Simulation summary

IrCo4Pt [P-3m1] by DFT-PBEsol → transverse wave speed c_T in a polycrystalline solid 3.057 km s⁻¹, Debye temperature from elastic constants 441.4 K
tetragonal CaGe2MgNi [I-4m2], zirconium incorporated on the calcium sublattice, sublattice concentration 1/5 by DFT-r2SCAN → substitutional energy 0.3 eV
Mg2MoWN4 [C2/m] by DFT (LDA) (remark: doubtful: it includes the strain energy of another functional's geometry) → E_form -1.5 eV atom⁻¹
tetragonal B2CoFe2(101) slab [P4/mbm], thickness t = 7.6 Å by DFT-r2SCAN (remark: doubtful) → electron work function 4.4 eV
FeGeO3 clinopyroxene(001) slab [C2/c], thickness t = 10.0 Å by DFT-PBEsol → specific surface energy 1.1 J m⁻²
monoclinic C2CsO2 [C2/m], neutral oxygen monovacancy, 40 atoms/cell by HISS → calculated largest energy gap near the Fermi level 4.318 eV, calculated gap between the highest occupied and lowest unoccupied levels 4.318 eV
tetragonal BCo2Ni(110) slab [I-4], thickness t = 11.8 Å by DFT-r2SCAN (remark: doubtful: the cells may differ in a second way, such as a distortion that only some of them made, so their differences needn't come from the stated change) → electron work function 4.9 eV
tetragonal CuGa2Te4 [P-42m], neutral gallium on the copper site, 28-atom supercell, referenced to the pure elements by DFT-PBEsol → ΔE_f -1.0 eV
tetragonal CuOSSc(101) slab [P4/nmm], thickness t = 16.5 Å by MACE-MPA-0+D3(BJ) (machine-learned potential) → specific surface energy 1.1 J m⁻²
Ta6NiGe2 [P-62m] by DFT (LDA) (remark: doubtful: it includes the strain energy of another functional's geometry) → E_form -0.3 eV atom⁻¹
monoclinic F3InTl [C2/m] by HISS → calculated smallest direct gap 4.180 eV
cubic InMgPt(110) slab [F-43m], thickness t = 6.7 Å by DFT-PBEsol → electron work function 4.0 eV
orthorhombic AgHS [Aem2], nanosheet, 1-layer slab by rev-vdW-DF2 → E_vac − E_VBM 5.4 eV
MnCo5Ga6 [Immm], neutral Mn-on-Co antisite (site 2 of 3), 24-atom cell by DFT-PBEsol (remark: doubtful) → average displacement of first-nearest-neighbor atoms away from the defect site -0.003 Å, largest atomic shift in the host crystal 0.056 Å
AgTi, slab cut parallel to the (101) plane, thickness ≈ 14 Å, Au substituted for the outermost Ag by DFT-HSE06 → electron work function 4.4 eV
trigonal SSe7Ta2W2 [P3m1], bismuth incorporated on the selenium sublattice (site 3 of 7), sublattice concentration 1/21 by r2SCAN+D3(BJ) → density of states within about 0.4 eV of the Fermi energy 0.477 states/eV per atom